{"formula": "CaMg2CdTeSe3", "sg": "Immm", "xc": "r²SCANh", "remark": "doubtful: the cell and its end members may not have kept one structure", "alloy formation enthalpy from the I4/mmm parent compounds CaMg2CdSe4 and CaMg2CdTe4 [meV atom⁻¹]": 38.50}